DFT results

formula & space group & system & method & remark & result \\
\hline
monoclinic indium metaphosphate (InP$_{3}$O$_{9}$) & Cc & - & DFT (PBE) & - & mean In–neighbor distance (6 nearest neighbors) 2.157 angstrom \\
monoclinic Cd$_{3}$SeTe$_{2}$ & C2 & neutral vacancy on the tellurium sublattice (VTe), supercell size: 24 atoms, reference: pure elements & DFT (PBE) & doubtful: it includes the strain energy of another functional's geometry & formation enthalpy 1.68 eV \\
1T'-molybdenum ditelluride & - & neutral vacancy on the molybdenum sublattice (VMo) (site 1 of 2), cell size N$_{atoms}$ = 24 & r2SCAN+D3(BJ) & - & density of states within about 0.4 eV of the Fermi energy 0.402 states/eV per atom \\
VSnSeS$_{3}$ & - & two-dimensional crystal & DFT (PBEsol) & - & magnetic moment per atom 0.11 μB/atom \\